Computed values

HSE06 on r2SCAN geometries run on MgZnO2 (Pmc2₁) with 12.5% Zr substitution for Zn (2.6×10²¹ cm⁻³), atomically ordered alloy, neutral dopants on a regular lattice, r2SCAN cell of the dopant-free crystal, SOC off (remark: not checked against measurements; the host is distorted throughout the cell; the valence band edge is ill-defined) finished: computed mean energy of the in-gap impurity band above the valence band maximum = 2.39 eV, computed lower edge of the in-gap impurity band relative to the VBM = 1.86 eV, computed upper edge of the dopant-induced band in the gap with respect to the valence-band maximum = 2.54 eV, fractional occupancy f of the in-gap impurity band = 100 %, weight of the in-gap impurity states on the Zr site = 2 %, contribution from the neighbours of Zr to the impurity band in the band gap = 2 %